[r2SCAN] Al substituting for Ni at the Σ3 (112)[1-10] symmetric tilt grain boundary in CsCl-type NiAl, substituting for Ni 2.4 Å from the boundary plane, one antisite atom per 0.80 nm² (remark: not checked against measurements): segregation energy from a substitutional site in bulk NiAl (negative if bound) = 0.08 eV